First-principles data

ordered TaWSe3.5S0.5 (Pm, No. 6), superlattice with a 2 + 2 repeat; PBE+D3(BJ); mean distance from W to its 6 nearest neighbours 2.534 Å; mean distance from Ta to its 6 nearest neighbours 2.565 Å